Calculated properties

CH3CHCH2 adsorbed on Al/Sc-terminated Al3Sc(111) was studied in r2SCAN+rVV10//rev-vdW-DF2 (remark: the same calculation in rev-vdW-DF2 missed its lab check on binding energies), where its free energy of adsorption with harmonic vibrational contributions at 200 °C and 10 Pa equals 0.31 eV, its free energy of adsorption with harmonic vibrational contributions at 300 °C and 10 Pa equals 0.58 eV and its free energy of adsorption with harmonic vibrational contributions at 400 °C and 10 Pa equals 0.85 eV.
Within r2SCAN+rVV10//rev-vdW-DF2, W(110) with adsorbed SiF3CH3 (remark: the same calculation in rev-vdW-DF2 missed its lab check on binding energies) is found to have a free energy of adsorption with harmonic vibrational contributions at 200 °C and 10 Pa of 0.69 eV, a free energy of adsorption with harmonic vibrational contributions at 300 °C and 10 Pa of 0.91 eV and a free energy of adsorption with harmonic vibrational contributions at 400 °C and 10 Pa of 1.13 eV.
CH2CCH2 on the Al/Ir-terminated (110) surface of IrAl was studied in RPBE//rev-vdW-DF2 (remark: the same calculation in rev-vdW-DF2 missed its lab check on binding energies), where its free energy of adsorption with harmonic vibrational contributions at 200 °C and 10 Pa equals 0.54 eV, its free energy of adsorption with harmonic vibrational contributions at 300 °C and 10 Pa equals 0.81 eV and its free energy of adsorption with harmonic vibrational contributions at 400 °C and 10 Pa equals 1.08 eV.
Within optB88-vdW//rev-vdW-DF2, atomic I on Ir(111) (remark: the same calculation in rev-vdW-DF2 missed its lab check on binding energies) is found to have a free energy of adsorption with harmonic vibrational contributions at 200 °C and 10 Pa of -2.00 eV, a free energy of adsorption with harmonic vibrational contributions at 300 °C and 10 Pa of -1.79 eV and a free energy of adsorption with harmonic vibrational contributions at 400 °C and 10 Pa of -1.58 eV.
Within optB88-vdW//rev-vdW-DF2, MoOBr2 adsorbed on Mo/N-terminated β-Mo2N(001) (remark: the same calculation in rev-vdW-DF2 missed its lab check on binding energies; some starts fell apart, so it may be short-lived) is found to have a free energy of adsorption with harmonic vibrational contributions at 200 °C and 10 Pa of -3.31 eV, a free energy of adsorption with harmonic vibrational contributions at 300 °C and 10 Pa of -3.01 eV and a free energy of adsorption with harmonic vibrational contributions at 400 °C and 10 Pa of -2.71 eV.
BH2N(C(CH3)(NCH3))(CH3) adsorbed at the (0001) facet of Co was studied in optB88-vdW//rev-vdW-DF2 (remark: the same calculation in rev-vdW-DF2 missed its lab check on binding energies), where its free energy of adsorption with harmonic vibrational contributions at 200 °C and 10 Pa equals -0.80 eV, its free energy of adsorption with harmonic vibrational contributions at 300 °C and 10 Pa equals -0.48 eV and its free energy of adsorption with harmonic vibrational contributions at 400 °C and 10 Pa equals -0.16 eV.
Mo(110) with adsorbed ZnF2 was studied in rev-vdW-DF2 (remark: this method missed its lab check on binding energies; an adsorbate has partly split; some starts fell apart, so it may be short-lived), where its free energy of adsorption with harmonic vibrational contributions at 200 °C and 10 Pa equals -1.59 eV, its free energy of adsorption with harmonic vibrational contributions at 300 °C and 10 Pa equals -1.36 eV and its free energy of adsorption with harmonic vibrational contributions at 400 °C and 10 Pa equals -1.14 eV.
CH3CN adsorbed on the (010) surface of NiSi with mixed Ni/Si termination (lattice parameters b < a < c) was studied in r2SCAN+rVV10//rev-vdW-DF2 (remark: the same calculation in rev-vdW-DF2 missed its lab check on binding energies), where its free energy of adsorption with harmonic vibrational contributions at 200 °C and 10 Pa equals -0.76 eV, its free energy of adsorption with harmonic vibrational contributions at 300 °C and 10 Pa equals -0.50 eV and its free energy of adsorption with harmonic vibrational contributions at 400 °C and 10 Pa equals -0.25 eV.
Within rev-vdW-DF2, Al(CH3CH(CH2)CH3)2(iPr-amd) adsorbed on Al-terminated θ-CuAl2(001) (iPr-amd: N,N'-diisopropylacetamidinate) (remark: this method missed its lab check on binding energies) is found to have a free energy of adsorption with harmonic vibrational contributions at 200 °C and 10 Pa of 0.36 eV, a free energy of adsorption with harmonic vibrational contributions at 300 °C and 10 Pa of 0.66 eV and a free energy of adsorption with harmonic vibrational contributions at 400 °C and 10 Pa of 0.97 eV.
chd adsorbed on Si-terminated TiSi(210) (axes b < c < a) (chd: 1,3-cyclohexadiene) was studied in r2SCAN+rVV10//rev-vdW-DF2 (remark: the same calculation in rev-vdW-DF2 missed its lab check on binding energies), where its free energy of adsorption with harmonic vibrational contributions at 200 °C and 10 Pa equals 0.11 eV, its free energy of adsorption with harmonic vibrational contributions at 300 °C and 10 Pa equals 0.39 eV and its free energy of adsorption with harmonic vibrational contributions at 400 °C and 10 Pa equals 0.66 eV.
Within rev-vdW-DF2, CH3CCH adsorbed on Si-terminated NbSi2(10-12) (remark: this method missed its lab check on binding energies) is found to have a free energy of adsorption with harmonic vibrational contributions at 200 °C and 10 Pa of -1.20 eV, a free energy of adsorption with harmonic vibrational contributions at 300 °C and 10 Pa of -0.93 eV and a free energy of adsorption with harmonic vibrational contributions at 400 °C and 10 Pa of -0.66 eV.
Within optB88-vdW//rev-vdW-DF2, HN(CH3)2 adsorbed on Si-terminated tetragonal MoSi2(112) (remark: the same calculation in rev-vdW-DF2 missed its lab check on binding energies) is found to have a free energy of adsorption with harmonic vibrational contributions at 200 °C and 10 Pa of -0.12 eV, a free energy of adsorption with harmonic vibrational contributions at 300 °C and 10 Pa of 0.14 eV and a free energy of adsorption with harmonic vibrational contributions at 400 °C and 10 Pa of 0.39 eV.